PET-OMAD-S+D3(BJ) (machine-learned potential) gives beta-beryllium oxide (ε_biax = +1% in the (001) plane, all other strains zero) a lowest optical phonon frequency at Γ (imaginary shown as negative) of 164.2 1/cm. DFT (PBEsol) gives trigonal Ba₃La₆CoIr₂ in P3̄1m a lowest optical phonon frequency at Γ (imaginary shown as negative) of 24.45 1/cm. MACE-MPA-0 (machine-learned potential) gives trigonal TaMoSi₂C₄ in P3m1 a lowest optical phonon frequency at Γ (imaginary shown as negative) of 71.04 1/cm. PET-OMat-S (machine-learned potential) gives monoclinic TaWTi₂C₄ in C2/m a lowest optical phonon frequency at Γ (imaginary shown as negative) of 106.5 1/cm. PET-OMAD-S (machine-learned potential) gives orthorhombic LaAuSbBi in Pmm2 a lowest optical phonon frequency at Γ (imaginary shown as negative) of 28.55 1/cm. SevenNet-0 (machine-learned potential) gives cubic NaAu₃MnTe₄ in P4̄3m a lowest optical phonon frequency at Γ (imaginary shown as negative) of -44.71 1/cm. DFT (PBEsol) predicts that tetragonal MoWO₆ in P4mm (biaxially strained by -1% in the (001) plane) has a lowest optical phonon frequency at Γ (imaginary shown as negative) of -409.2 1/cm. DFT (PBEsol) predicts that cubic PbSrInSbO₆ in F4̄3m has a lowest optical phonon frequency at Γ (imaginary shown as negative) of -181.0 1/cm, an average high-frequency dielectric constant of 5.237, a directionally averaged long-wavelength refractive index of 2.288 and a birefringence (n_e − n_o) of 0.000. MACE-MPA-0 (machine-learned potential) predicts that rhombohedral CsCuTlBi in R3m has a lowest optical phonon frequency at Γ (imaginary shown as negative) of 43.26 1/cm. SevenNet-0 (machine-learned potential) gives orthorhombic SrAg₂GeO₄ in I222 a lowest optical phonon frequency at Γ (imaginary shown as negative) of 51.87 1/cm. CHGNet 0.3.0 (machine-learned potential) predicts that Ca3SrNb2O9 in P-3m1 has a lowest optical phonon frequency at Γ (imaginary shown as negative) of -205.9 1/cm. MACE-MPA-0 (machine-learned potential) predicts that trigonal IrCo₄Ni in P3m1 has a lowest optical phonon frequency at Γ (imaginary shown as negative) of 64.48 1/cm. MACE-MPA-0 (machine-learned potential) predicts that tetragonal ScZn₄As₂ in P4₂/mnm has a lowest optical phonon frequency at Γ (imaginary shown as negative) of -94.92 1/cm. DFT (PBEsol) predicts that hexagonal Sc₄GaC₂Bi in P6̄m2 has a lowest optical phonon frequency at Γ (imaginary shown as negative) of 51.07 1/cm. MACE-MPA-0 (machine-learned potential) predicts that trigonal Cd₂SnO₃ in P3̄m1 has a lowest optical phonon frequency at Γ (imaginary shown as negative) of -101.3 1/cm. PET-OMat-S (machine-learned potential) predicts that trigonal CuAuAgSn₂ in P3m1 has a lowest optical phonon frequency at Γ (imaginary shown as negative) of 29.36 1/cm. hybrid DFT (HSE06) gives rhombohedral Ti₂GaN in R3̄m a lowest optical phonon frequency at Γ (imaginary shown as negative) of 133.4 1/cm. MACE-MPA-0 (machine-learned potential) predicts that tetragonal Co₅PbGe in P4/mmm has a lowest optical phonon frequency at Γ (imaginary shown as negative) of 34.79 1/cm. DFT (PBEsol) gives wurtzite ZnS in P63mc (+3% biaxial strain in the (11-20) plane, other dimensions held) a lowest optical phonon frequency at Γ (imaginary shown as negative) of 73.73 1/cm. DFT (LDA) predicts that orthorhombic Fe₄PtPdNi₂ in Cmmm has a lowest optical phonon frequency at Γ (imaginary shown as negative) of 126.8 1/cm. MACE-MPA-0 (machine-learned potential) gives orthorhombic Cd₂MgSbBi in Cmc2₁ a lowest optical phonon frequency at Γ (imaginary shown as negative) of 14.23 1/cm. PET-MAD-S 1.6 (machine-learned potential) predicts that tetragonal AgZn₅ in I4/mcm has a lowest optical phonon frequency at Γ (imaginary shown as negative) of -42.25 1/cm. SevenNet-l3i5 (machine-learned potential) gives tetragonal CaPt₂Al in P4/mmm a lowest optical phonon frequency at Γ (imaginary shown as negative) of 73.13 1/cm. PET-OMAD-S (machine-learned potential) predicts that tetragonal BaW₇O₉ in P4/mmm has a lowest optical phonon frequency at Γ (imaginary shown as negative) of 44.68 1/cm. MACE-MPA-0 (machine-learned potential) predicts that KAuCl4 in C2/c has a lowest optical phonon frequency at Γ (imaginary shown as negative) of 23.86 1/cm. DFT (r2SCAN) gives tetragonal HfPd₂In in P4/mmm (uniaxially strained by -1.5% along [100]) a lowest optical phonon frequency at Γ (imaginary shown as negative) of 83.50 1/cm. DFT (PBEsol) gives LaAsO3 in R3m a lowest optical phonon frequency at Γ (imaginary shown as negative) of 110.9 1/cm, an average high-frequency dielectric constant of 3.461, a directionally averaged long-wavelength refractive index of 1.861 and a birefringence (n_e − n_o) of -0.086. MACE-MPA-0 (machine-learned potential) gives tetragonal MgCdZn₂O₄ in I4̄m2 a lowest optical phonon frequency at Γ (imaginary shown as negative) of 99.36 1/cm. PET-MAD-S 1.6 (machine-learned potential) gives AuSnSb in P213 a lowest optical phonon frequency at Γ (imaginary shown as negative) of 46.80 1/cm. SevenNet-l3i5 (machine-learned potential) gives Pt3Cu5 in Cmmm a lowest optical phonon frequency at Γ (imaginary shown as negative) of 64.56 1/cm. PET-OMat-S (machine-learned potential) predicts that NbV4Co5 in P4/mmm has a lowest optical phonon frequency at Γ (imaginary shown as negative) of 63.84 1/cm. SevenNet-l3i5 (machine-learned potential) predicts that tetragonal Ta₈Co in I4/mmm has a lowest optical phonon frequency at Γ (imaginary shown as negative) of 62.31 1/cm.